Relaxed structures from a DFT study of a Si vacancy near the interface of Si3N4 on Si(111)

They can include metastable forms and reference structures, such as a clean host or a free molecule. Learned potentials proposed many of the starting structures, and made any amorphous part.

A periodic cell (H25N83Si171, charge +1, net moment 1 μB), relaxed in r2SCAN:
279
Lattice="11.5491 0 0 0 13.3358 0 -0.9832 0.6514 26.3475" pbc="T T T"
Si 7.429 6.516 0.45
Si 1.61 3.399 0.477
Si 11.142 6.692 0.462
Si 3.618 6.933 0.558
Si 11.223 0.318 0.724
Si 5.273 3.607 0.7
Si 1.79 10.188 0.663
Si 5.686 10.215 0.71
Si 3.489 0.194 0.767
Si 9.32 10.243 0.923
Si 9.342 3.394 0.994
Si 7.491 0.19 1.139
Si 1.646 5.699 1.161
Si 11.317 9.006 1.259
Si 7.473 8.861 1.383
Si 5.442 5.77 1.519
Si 3.687 9.103 1.456
Si 1.571 12.403 1.489
Si 5.463 12.412 1.533
Si 3.477 2.393 1.558
Si 7.256 2.484 1.593
Si 9.323 5.676 1.588
Si 11.323 2.42 1.707
Si 9.432 12.426 1.796
Si 1.675 5.704 3.641
Si 11.322 9.021 3.718
Si 7.443 8.99 3.787
Si 3.633 9.059 3.815
Si 3.54 2.398 3.897
Si 7.376 2.427 3.928
Si 9.351 5.728 3.923
Si 5.507 5.757 3.878
Si 1.621 12.404 3.86
Si 5.475 12.412 3.869
Si 11.296 2.393 4.015
Si 9.418 12.397 4.075
Si 1.689 7.908 4.533
Si 3.561 4.626 4.617
Si 11.325 4.648 4.625
Si 9.393 7.964 4.622
Si 3.562 11.278 4.604
Si 7.41 11.257 4.59
Si 1.657 1.266 4.736
Si 5.466 1.29 4.668
Si 9.319 1.312 4.732
Si 7.413 4.637 4.691
Si 5.52 7.961 4.676
Si 11.324 11.216 4.683
Si 1.69 7.908 6.932
Si 3.577 11.278 6.947
Si 5.485 1.282 7.002
Si -0.241 4.631 6.984
Si 3.581 4.597 7.005
Si 7.433 4.624 7.028
Si 5.51 7.956 7.03
Si 9.368 7.954 6.989
Si -0.245 11.274 7.022
Si 7.395 11.284 6.964
Si 1.659 1.274 7.081
Si 9.316 1.288 7.078
Si 1.679 10.143 7.715
Si 9.334 10.196 7.718
Si 1.649 3.513 7.843
Si 5.53 3.49 7.822
Si 9.37 3.52 7.795
Si -0.245 6.837 7.763
Si 3.604 6.796 7.803
Si 7.432 6.841 7.791
Si 5.484 10.19 7.794
Si -0.286 13.519 7.829
Si 3.591 13.473 7.789
Si 7.37 13.507 7.845
Si 1.688 10.151 10.038
Si 9.288 10.269 10.041
Si 9.402 3.545 10.127
Si 7.417 6.823 10.141
Si -0.241 6.864 10.113
Si 3.564 13.453 10.124
Si 7.232 0.364 10.211
Si 5.685 3.304 10.173
Si 1.644 3.53 10.221
Si 3.669 6.701 10.171
Si 5.481 10.195 10.156
Si -0.3 13.543 10.201
Si -0.29 9.137 10.716
Si 3.644 2.343 10.821
Si 3.573 8.972 10.829
Si 7.427 9.073 10.838
Si 9.363 5.749 10.878
Si 1.649 12.371 10.876
Si 9.239 12.519 10.866
Si 1.68 5.762 11.015
Si -0.306 2.432 11.089
Si 5.631 5.571 11.094
Si 5.434 12.394 11.092
Si -0.287 9.05 13.002
Si 3.569 2.333 13.123
Si 3.455 9.031 13.138
Si 9.328 5.771 13.209
Si 7.389 9.071 13.156
Si 9.352 12.296 13.182
Si 1.651 12.441 13.214
Si 1.764 5.789 13.407
Si -0.309 2.611 13.522
Si 5.553 5.738 13.543
Si 5.377 12.277 13.53
Si 9.349 8.031 13.89
Si -0.2 11.216 13.897
Si 1.623 1.365 14.02
Si 5.416 8.098 13.992
Si 7.426 11.231 14.042
Si 3.623 4.452 14.1
Si 1.525 8.042 14.086
Si -0.269 5.059 14.236
Si 3.368 11.102 14.166
Si 9.807 0.908 14.347
Si 5.127 1.093 14.439
H 8.335 1.594 14.417
Si 7.571 4.787 14.479
Si 7.005 2.465 14.849
H 7.624 11.033 15.511
N 9.684 8.229 15.6
N 5.389 8.681 15.621
N 0.167 11.184 15.633
N 1.849 1.502 15.74
N 3.538 3.839 15.703
N 1.049 8.414 15.809
N 3.013 10.443 15.81
N -0.543 5.878 15.851
N 9.986 13.537 15.907
H 9.339 9.102 15.988
N 4.607 1.089 16.165
N 8.056 4.992 16.157
H 6.137 8.317 16.209
Si -0.422 7.628 16.334
Si 1.356 10.083 16.334
H 1.482 0.768 16.352
Si 3.258 2.225 16.36
N 6.943 2.412 16.573
H -0.399 3.142 16.58
Si 4.325 9.578 16.627
Si 9.714 5.048 16.69
Si -0.51 12.335 16.714
N 10.188 3.385 16.795
N 7.087 13.068 17.224
Si 8.832 13.315 17.199
Si 5.915 1.191 17.333
Si 7.042 4.033 17.297
Si 3.977 4.408 17.291
H 3.234 7.649 17.509
N 5.568 4.696 17.558
H 8.213 7.766 17.553
H 3.543 12.483 17.598
H 1.932 5.426 17.697
N 5.249 10.592 17.653
N 9.713 11.883 17.694
N 3.672 8.524 17.794
N 0.699 13.042 17.755
N 3.208 2.891 17.919
N 2.882 5.545 18.032
N 1.009 10.402 18.029
Si 6.635 11.538 18.007
N 10.85 8.161 18.062
H 0.359 0.559 18.194
N 9.659 5.781 18.246
Si 9.616 2.733 18.266
N 9.36 1.059 18.402
Si 9.305 7.407 18.452
N 7.86 10.374 18.524
N 3.249 12.164 18.517
N 8.113 3.584 18.626
Si 1.596 11.927 18.733
H 10.335 5.426 18.914
N 5.149 1.477 19.004
H 0.174 3.482 19.106
Si 0.101 9.342 19.056
Si 4.49 11.17 19.171
Si 9.255 11.203 19.164
Si 4.448 8.384 19.303
N -0.62 2.925 19.392
N 6.14 8.121 19.364
N 5.912 12.109 19.444
H 7.327 1.062 19.526
Si 3.755 2.573 19.468
Si 3.063 5.587 19.744
Si 7.347 9.268 19.676
Si 8.687 0.674 19.933
H 1.698 1.59 19.936
N 8.486 7.791 20.014
N 10.357 10.154 20.022
N 3.712 7.128 20.143
Si 7.778 4.182 20.173
Si 5.602 13.614 20.155
N 4.049 4.173 20.278
N 6.602 5.425 20.284
N 4.157 9.828 20.259
N 8.612 12.338 20.315
N 1.2 9.011 20.363
N 2.45 1.976 20.501
N 1.515 6.122 20.529
Si 6.834 7.023 20.473
N 1.523 11.97 20.457
Si 2.21 7.693 20.835
H 9.077 7.902 20.848
N 9.271 4.525 20.928
Si 10.378 3.176 20.978
N 9.171 1.832 21.129
N 6.762 3.247 21.233
Si 5.497 4.427 21.224
N 7.212 9.953 21.213
N 4.392 12.961 21.248
Si 1.38 10.494 21.39
N 6.585 0.664 21.56
Si 2.794 12.512 21.625
Si 7.758 11.561 21.724
N 0.328 3.921 21.767
Si 10.229 10.109 21.801
Si 0.659 5.581 21.9
Si 7.616 1.975 21.968
Si 3.789 9.652 22.035
N 6.534 7.367 22.142
Si 2.081 1.955 22.212
N 2.765 10.938 22.345
N 2.747 8.261 22.376
Si 9.422 5.044 22.517
N 10.704 6.216 22.514
N 0.166 10.445 22.531
Si 6.62 8.987 22.55
N 9.137 11.181 22.609
Si 5.503 13.148 22.563
N 9.617 8.709 22.764
N 2.438 13.673 22.771
N 5.179 5.006 22.866
N 6.546 11.905 23.009
H 2.606 5.485 23.093
N 5.096 9.559 23.067
N 0.601 1.921 23.178
N 3.337 2.699 23.242
N 8.051 5.514 23.315
N 1.688 5.889 23.277
N 9.952 3.626 23.401
Si 6.454 6.125 23.388
Si 0.099 3.527 23.475
N 7.822 1.912 23.661
Si 10.489 7.482 23.651
Si 1.985 7.548 23.773
Si 8.919 9.936 23.803
Si 3.309 1.08 24.029
Si 4.391 3.863 23.997
N 4.974 13.919 24.003
N 0.435 8.211 24.133
N 7.301 9.546 24.086
Si 5.957 10.667 24.074
Si 0.211 9.951 24.188
Si 6.366 1.54 24.554
Si 9.128 2.68 24.583
Si 0.59 1.713 24.889
N 5.613 3.002 24.859
N 10.191 10.181 24.913
Si 8.353 5.711 24.997
H 3.922 7.973 24.96
H 2.061 11.18 24.985
N 0.637 3.493 25.148
N 6.729 6.461 25.149
N 9.682 6.883 25.125
H 6.295 3.678 25.199
N 2.975 7.667 25.165
H 4.951 12.267 25.218
N 10.354 1.474 25.344
H 3.332 5.552 25.317
N 1.155 10.835 25.276
H 10.155 11.113 25.309
N 2.166 0.999 25.377
N 3.864 4.693 25.387
N 5.06 11.263 25.373
N 8.539 4.046 25.592
H 7.673 13.335 25.592
H 8.146 11.285 25.833
N 7.078 0.774 25.855

A periodic cell (H25N83Si171, charge -1, net moment 1 μB), relaxed in r2SCAN:
279
Lattice="11.5491 0 0 0 13.3358 0 -0.9832 0.6514 26.3475" pbc="T T T"
Si 1.608 3.397 0.489
Si 7.426 6.518 0.457
Si 11.142 6.69 0.47
Si 3.615 6.929 0.566
Si 11.225 0.317 0.733
Si 5.273 3.606 0.712
Si 1.788 10.186 0.672
Si 5.686 10.213 0.716
Si 3.492 0.194 0.775
Si 9.321 10.241 0.935
Si 9.342 3.392 0.999
Si 7.493 0.19 1.145
Si 1.644 5.697 1.176
Si 11.318 9.001 1.289
Si 7.472 8.858 1.395
Si 5.441 5.769 1.532
Si 3.686 9.101 1.465
Si 1.574 12.402 1.499
Si 5.466 12.411 1.547
Si 3.477 2.391 1.576
Si 7.258 2.482 1.609
Si 9.321 5.673 1.594
Si 11.322 2.418 1.722
Si 9.432 12.425 1.811
Si 1.671 5.696 3.662
Si 11.321 9.019 3.74
Si 7.444 8.988 3.8
Si 3.634 9.058 3.828
Si 3.544 2.395 3.92
Si 7.376 2.426 3.948
Si 9.352 5.718 3.935
Si 5.507 5.751 3.894
Si 1.623 12.403 3.874
Si 5.48 12.414 3.888
Si 11.294 2.391 4.033
Si 9.415 12.402 4.092
Si 1.69 7.905 4.549
Si 3.559 4.625 4.643
Si 9.39 7.954 4.635
Si 3.565 11.277 4.619
Si 7.412 11.251 4.611
Si 5.471 1.29 4.708
Si 7.413 4.635 4.717
Si 11.323 4.642 4.659
Si 5.521 7.956 4.689
Si 11.322 11.219 4.698
Si 1.656 1.265 4.758
Si 9.317 1.315 4.769
Si 3.595 4.583 7.033
Si 11.283 4.605 7.022
Si 1.689 7.904 6.95
Si 9.369 7.943 7.004
Si 5.513 7.951 7.045
Si -0.25 11.279 7.038
Si 3.579 11.28 6.966
Si 7.399 11.297 6.985
Si 1.658 1.273 7.105
Si 5.503 1.285 7.051
Si 9.301 1.309 7.12
Si 7.443 4.604 7.056
Si 1.676 10.146 7.723
Si 9.332 10.183 7.723
Si -0.243 6.822 7.772
Si 3.602 6.792 7.813
Si 7.431 6.827 7.806
Si 5.489 10.185 7.803
Si 3.595 13.476 7.808
Si 11.25 13.526 7.849
Si 1.647 3.514 7.865
Si 5.537 3.495 7.881
Si 9.36 3.525 7.909
Si 7.376 13.494 7.912
Si 1.681 10.184 10.049
Si -0.239 6.839 10.125
Si 9.317 10.242 10.05
Si 3.591 13.469 10.146
Si 5.815 3.298 10.237
Si 1.629 3.483 10.249
Si 3.659 6.715 10.185
Si 7.435 6.813 10.16
Si 5.47 10.178 10.169
Si -0.329 13.575 10.224
Si 7.257 0.411 10.289
Si 9.082 3.44 10.256
Si -0.274 9.106 10.698
Si 3.686 2.381 10.785
Si 9.377 5.686 10.836
Si 3.548 8.978 10.814
Si 7.432 9.063 10.822
Si 9.221 12.477 10.836
Si 1.639 12.414 10.861
Si 11.133 2.505 11.031
Si 1.679 5.731 10.994
Si 5.607 5.583 11.062
Si 5.466 12.367 11.064
Si -0.284 9.047 12.988
Si 3.57 2.336 13.091
Si 3.455 9.031 13.126
Si 7.392 9.069 13.142
Si 9.334 5.772 13.173
Si 9.351 12.283 13.157
Si 1.65 12.448 13.202
Si 1.76 5.78 13.39
Si -0.32 2.607 13.475
Si 5.552 5.742 13.516
Si 5.378 12.271 13.505
Si 9.351 8.024 13.874
Si -0.201 11.217 13.881
Si 1.62 1.378 13.994
Si 5.417 8.093 13.977
Si 7.425 11.228 14.035
Si 3.627 4.451 14.085
Si 1.526 8.035 14.07
Si -0.275 5.046 14.216
Si 3.369 11.105 14.151
Si 9.812 0.899 14.319
Si 5.122 1.092 14.413
H 8.333 1.585 14.418
Si 7.574 4.789 14.45
Si 7.005 2.464 14.827
H 7.613 11.027 15.509
N 9.681 8.225 15.594
N 5.385 8.685 15.611
N 0.163 11.177 15.629
N 1.841 1.519 15.724
N 3.544 3.845 15.698
N -0.543 5.878 15.846
N 1.051 8.409 15.807
N 3.01 10.447 15.809
N 9.987 13.539 15.898
H 9.361 9.117 15.962
N 8.048 4.993 16.145
N 4.603 1.089 16.154
H 6.142 8.332 16.194
H 1.485 0.772 16.323
Si 3.257 2.23 16.342
Si -0.422 7.623 16.316
Si 1.354 10.079 16.321
H -0.423 3.126 16.534
N 6.944 2.413 16.561
Si 4.322 9.58 16.612
Si 9.707 5.052 16.67
Si -0.512 12.335 16.697
N 10.182 3.39 16.795
N 7.087 13.071 17.222
Si 8.834 13.318 17.186
Si 5.912 1.195 17.311
Si 7.041 4.032 17.281
Si 3.981 4.405 17.282
H 3.233 7.654 17.501
N 5.569 4.689 17.573
H 8.203 7.778 17.551
N 5.249 10.59 17.649
H 3.541 12.484 17.595
H 1.937 5.435 17.686
N 9.714 11.887 17.69
N 0.697 13.034 17.747
N 3.675 8.525 17.789
N 3.205 2.889 17.912
N 2.885 5.542 18.03
N 1.012 10.397 18.026
Si 6.635 11.54 17.996
N 10.848 8.159 18.058
H 0.373 0.562 18.174
N 9.646 5.782 18.233
Si 9.614 2.735 18.258
N 9.359 1.061 18.397
Si 9.302 7.41 18.436
N 7.859 10.377 18.522
N 3.249 12.164 18.515
N 8.111 3.583 18.621
Si 1.593 11.922 18.723
H 10.344 5.441 18.886
N 5.149 1.478 18.999
Si 0.099 9.341 19.046
H 0.163 3.494 19.099
Si 4.491 11.167 19.16
Si 9.256 11.206 19.156
Si 4.447 8.384 19.295
N -0.621 2.925 19.39
N 6.14 8.121 19.365
N 5.912 12.107 19.439
H 7.326 1.063 19.524
Si 3.756 2.571 19.456
Si 3.065 5.586 19.738
Si 7.348 9.268 19.67
Si 8.687 0.675 19.924
H 1.677 1.641 19.928
N 8.486 7.792 20.008
N 10.357 10.155 20.019
N 3.711 7.128 20.139
Si 5.602 13.614 20.146
Si 7.777 4.181 20.166
N 4.049 4.172 20.277
N 6.603 5.426 20.288
N 4.156 9.828 20.255
N 8.612 12.339 20.311
N 1.197 9.009 20.362
N 2.449 1.975 20.499
N 1.516 6.121 20.529
Si 6.837 7.024 20.472
N 1.523 11.968 20.451
Si 2.209 7.693 20.832
H 9.08 7.903 20.838
N 9.268 4.525 20.929
Si 10.376 3.178 20.974
N 9.171 1.831 21.125
N 6.763 3.247 21.232
Si 5.498 4.426 21.224
N 7.211 9.953 21.209
N 4.391 12.964 21.244
Si 1.378 10.494 21.384
N 6.585 0.663 21.555
Si 2.793 12.513 21.617
Si 7.757 11.562 21.716
N 0.326 3.921 21.768
Si 10.229 10.109 21.796
Si 0.658 5.58 21.899
Si 7.617 1.974 21.965
Si 3.789 9.652 22.029
N 6.536 7.368 22.142
Si 2.083 1.953 22.21
N 2.765 10.939 22.339
N 2.749 8.261 22.373
Si 9.421 5.041 22.519
N 10.703 6.214 22.515
Si 6.619 8.988 22.546
N 0.165 10.447 22.528
N 9.135 11.181 22.603
Si 5.503 13.149 22.558
N 9.618 8.709 22.759
N 2.44 13.672 22.769
N 5.179 5.006 22.865
N 6.544 11.905 23.004
H 2.606 5.482 23.093
N 5.095 9.562 23.063
N 0.605 1.921 23.18
N 3.34 2.697 23.24
N 8.052 5.513 23.319
N 1.689 5.89 23.274
N 9.952 3.623 23.401
Si 6.456 6.124 23.391
Si 0.099 3.525 23.478
N 7.826 1.907 23.658
Si 10.488 7.481 23.652
Si 1.987 7.548 23.773
Si 8.919 9.937 23.799
Si 3.309 1.079 24.031
Si 4.394 3.862 24
N 4.975 13.918 23.998
N 0.436 8.212 24.124
N 7.301 9.548 24.079
Si 5.956 10.669 24.073
Si 0.211 9.951 24.188
Si 6.369 1.537 24.554
Si 9.13 2.678 24.587
Si 0.592 1.715 24.895
N 5.616 2.998 24.853
N 10.189 10.174 24.905
Si 8.352 5.711 25.005
H 3.923 7.965 24.966
H 2.061 11.171 24.995
N 0.637 3.495 25.15
N 6.728 6.461 25.149
N 9.683 6.883 25.125
H 6.291 3.672 25.211
N 2.973 7.664 25.167
H 4.96 12.268 25.225
N 10.355 1.474 25.346
H 3.332 5.545 25.324
N 1.15 10.833 25.279
H 10.15 11.087 25.34
N 2.169 1 25.379
N 3.867 4.687 25.391
N 5.061 11.262 25.373
N 8.539 4.042 25.592
H 7.683 13.339 25.599
H 8.154 11.278 25.841
N 7.077 0.773 25.856

A periodic cell (H25N83Si171, charge -2), relaxed in r2SCAN:
279
Lattice="11.5491 0 0 0 13.3358 0 -0.9832 0.6514 26.3475" pbc="T T T"
Si 1.61 3.393 0.488
Si 7.429 6.512 0.452
Si 11.144 6.686 0.469
Si 3.618 6.928 0.559
Si 11.224 0.317 0.739
Si 5.273 3.603 0.703
Si 1.786 10.185 0.667
Si 5.685 10.208 0.712
Si 3.49 0.191 0.776
Si 9.32 10.24 0.935
Si 9.339 3.392 1.005
Si 7.491 0.186 1.145
Si 1.65 5.694 1.177
Si 11.317 9.001 1.284
Si 7.472 8.857 1.396
Si 5.441 5.767 1.526
Si 3.684 9.099 1.463
Si 1.571 12.4 1.504
Si 5.464 12.406 1.541
Si 3.476 2.391 1.571
Si 7.255 2.48 1.607
Si 9.323 5.674 1.597
Si 11.321 2.419 1.725
Si 9.431 12.425 1.814
Si 1.682 5.699 3.666
Si 11.324 9.023 3.741
Si 7.445 8.991 3.802
Si 3.634 9.06 3.825
Si 3.537 2.399 3.911
Si 7.374 2.43 3.943
Si 9.358 5.73 3.937
Si 5.51 5.756 3.889
Si 1.619 12.407 3.878
Si 5.474 12.41 3.878
Si 11.291 2.4 4.035
Si 9.415 12.404 4.094
Si 1.694 7.908 4.555
Si 9.392 7.966 4.646
Si 3.561 11.279 4.621
Si 7.408 11.258 4.612
Si 5.461 1.289 4.679
Si 3.571 4.622 4.654
Si 7.418 4.641 4.707
Si 11.331 4.652 4.658
Si 5.521 7.96 4.691
Si 11.32 11.221 4.708
Si 1.651 1.271 4.761
Si 9.315 1.32 4.768
Si 5.481 1.281 7.01
Si -0.246 4.627 7.017
Si 7.457 4.617 7.041
Si 1.699 7.908 6.956
Si 5.516 7.955 7.047
Si 9.371 7.96 7.017
Si -0.253 11.285 7.05
Si 3.573 11.285 6.967
Si 7.391 11.297 6.986
Si 1.648 1.283 7.108
Si 9.299 1.322 7.117
Si 3.61 4.581 7.053
Si 1.675 10.148 7.735
Si 9.324 10.204 7.746
Si -0.237 6.842 7.782
Si 3.614 6.791 7.828
Si 7.436 6.835 7.812
Si 5.481 10.19 7.809
Si 3.581 13.482 7.812
Si 11.241 0.199 7.859
Si 1.655 3.524 7.878
Si 5.572 3.472 7.866
Si 9.379 3.546 7.885
Si 7.353 13.513 7.878
Si -0.231 6.886 10.133
Si 1.682 10.168 10.06
Si 9.262 10.325 10.074
Si -0.356 0.262 10.232
Si 7.118 0.469 10.246
Si 5.935 3.143 10.208
Si 9.109 3.497 10.225
Si 3.71 6.67 10.198
Si 7.446 6.815 10.165
Si 5.467 10.197 10.174
Si 3.536 13.475 10.15
Si 1.64 3.519 10.26
Si -0.308 9.164 10.718
Si 3.718 2.374 10.811
Si 3.57 8.957 10.833
Si 7.417 9.073 10.843
Si 9.402 5.725 10.861
Si 1.605 12.404 10.879
Si 9.162 12.595 10.899
Si 1.695 5.767 11.017
Si -0.412 2.51 11.081
Si 5.687 5.496 11.096
Si 5.395 12.386 11.104
H 7.523 2.126 12.802
Si -0.305 9.096 13.006
Si 3.619 2.329 13.119
Si 3.464 9.03 13.143
Si 9.328 5.772 13.197
Si 7.382 9.084 13.162
Si 9.312 12.424 13.227
Si 1.636 12.462 13.216
Si 1.771 5.791 13.409
Si -0.365 2.571 13.525
Si 5.62 5.688 13.547
Si 5.356 12.327 13.543
Si 9.345 8.027 13.871
Si -0.246 11.276 13.885
Si 1.63 1.399 13.991
Si 5.424 8.062 13.982
Si 7.408 11.257 14.014
Si 3.65 4.453 14.089
Si 1.513 8.055 14.061
Si -0.267 5.03 14.204
Si 3.367 11.117 14.151
Si 9.492 1.095 14.422
Si 5.271 1.184 14.434
Si 7.399 2.238 14.363
Si 7.632 4.638 14.449
H 7.583 11.044 15.487
N 9.674 8.226 15.591
N 5.365 8.652 15.619
N 0.146 11.211 15.628
N 1.884 1.496 15.716
N 3.528 3.85 15.698
N -0.537 5.876 15.837
N 1.034 8.427 15.795
N 3.001 10.449 15.807
N 9.936 13.571 15.908
H 9.37 9.125 15.955
N 4.677 1.147 16.142
N 8.088 4.921 16.131
H 6.106 8.286 16.214
H 1.5 0.767 16.319
Si 3.294 2.218 16.335
Si -0.429 7.616 16.304
Si 1.332 10.101 16.311
N 7.137 2.276 16.615
H -0.326 3.149 16.604
Si 4.308 9.571 16.613
Si 9.724 5.025 16.669
Si -0.55 12.383 16.682
N 10.265 3.388 16.832
Si 7.09 3.883 17.229
N 7.079 13.019 17.25
Si 8.798 13.35 17.195
Si 6.003 1.214 17.285
Si 4.024 4.373 17.277
N 5.623 4.582 17.543
H 3.235 7.637 17.504
H 8.194 7.763 17.547
H 3.549 12.505 17.616
H 1.998 5.426 17.66
N 5.239 10.57 17.661
N 9.701 11.893 17.687
N 0.686 13.044 17.742
N 3.664 8.514 17.793
N 3.205 2.873 17.912
N 2.937 5.53 18.029
N 10.843 8.163 18.05
N 1.011 10.397 18.024
Si 6.63 11.52 18.015
H 0.376 0.57 18.183
N 9.669 5.782 18.226
Si 9.639 2.711 18.261
N 9.396 1.037 18.436
Si 9.301 7.401 18.422
N 7.859 10.36 18.53
N 3.242 12.16 18.521
N 8.166 3.58 18.631
Si 1.58 11.93 18.714
H 10.393 5.464 18.861
N 5.146 1.46 19.023
Si 0.095 9.34 19.037
H 0.164 3.509 19.122
Si 9.255 11.207 19.145
Si 4.48 11.156 19.162
Si 4.444 8.375 19.295
Si 3.772 2.54 19.448
N -0.588 2.895 19.407
N 6.137 8.112 19.369
H 7.341 1.063 19.546
N 5.905 12.076 19.469
Si 3.084 5.569 19.736
Si 7.352 9.255 19.675
Si 8.703 0.664 19.939
H 1.618 1.807 19.919
N 8.485 7.778 20.004
N 10.355 10.152 20.018
N 3.713 7.118 20.145
Si 7.794 4.172 20.151
Si 5.598 13.601 20.151
N 4.058 4.157 20.28
N 6.612 5.413 20.285
N 4.145 9.815 20.259
N 8.609 12.325 20.32
N 1.19 8.998 20.36
N 1.517 11.96 20.449
N 2.44 1.956 20.5
N 1.522 6.104 20.527
Si 6.839 7.01 20.465
Si 2.208 7.682 20.824
H 9.084 7.884 20.83
N 9.28 4.509 20.939
Si 10.381 3.159 20.973
N 9.188 1.811 21.155
N 6.781 3.239 21.232
Si 5.51 4.407 21.212
N 7.211 9.935 21.217
N 4.386 12.962 21.261
Si 1.373 10.486 21.377
N 6.587 0.65 21.57
Si 2.785 12.508 21.613
Si 7.75 11.552 21.712
N 0.331 3.909 21.781
Si 10.223 10.104 21.789
Si 0.665 5.569 21.899
Si 7.623 1.962 21.966
Si 3.782 9.645 22.025
N 6.536 7.353 22.14
Si 2.079 1.94 22.206
N 2.757 10.931 22.34
N 2.742 8.252 22.371
Si 9.429 5.03 22.522
N -0.838 6.205 22.52
Si 6.613 8.973 22.545
N 0.16 10.438 22.526
N 9.128 11.168 22.608
Si 5.501 13.139 22.564
N 9.617 8.698 22.762
N 2.434 13.66 22.778
N 5.189 4.987 22.864
N 6.538 11.889 23.009
H 2.614 5.484 23.09
N 5.088 9.545 23.065
N 0.602 1.911 23.189
N 3.337 2.685 23.248
N 8.059 5.509 23.321
N 1.694 5.883 23.278
N 9.957 3.628 23.428
Si 6.459 6.111 23.383
Si 0.101 3.517 23.483
N 7.823 1.908 23.667
Si 10.49 7.474 23.65
Si 1.985 7.544 23.767
Si 8.913 9.922 23.795
Si 3.307 1.069 24.031
Si 4.396 3.85 23.995
N 4.973 13.906 24.012
N 0.436 8.206 24.132
N 7.295 9.531 24.084
Si 5.95 10.652 24.069
Si 0.204 9.945 24.182
Si 6.367 1.529 24.555
Si 9.126 2.677 24.593
Si 0.592 1.707 24.899
N 5.611 2.989 24.865
N 10.182 10.165 24.909
Si 8.354 5.706 25.003
H 3.923 7.965 24.959
H 2.044 11.184 24.982
N 6.73 6.454 25.149
N 9.686 6.877 25.129
N 0.644 3.486 25.157
H 6.293 3.665 25.207
N 2.974 7.664 25.163
H 4.95 12.253 25.215
H 3.335 5.543 25.315
N 1.141 10.832 25.276
H 10.143 11.088 25.323
N 2.167 0.989 25.385
N 10.354 1.471 25.356
N 3.87 4.685 25.386
N 5.058 11.249 25.373
N 8.532 4.041 25.602
H 7.68 13.332 25.602
H 8.15 11.278 25.843
N 7.078 0.768 25.86
